wurtzite AlN (P63mc), Mg on Al's site next to interstitial H, charge +1, spin 1/2, about Cs symmetry, nucleus: Al with 4 N at 1.87 to 1.91 Å, 1.91 Å from the atom with the most spin, mean of 2 alike by hybrid DFT (HSE06) (remark: the isotropic part lacks core polarization) => principal ²⁷Al hyperfine coupling of smallest magnitude -23.3 MHz, ²⁷Al principal hyperfine constant A_ii (middle in magnitude) -25.6 MHz, largest-magnitude principal value of the ²⁷Al hyperfine tensor -26.5 MHz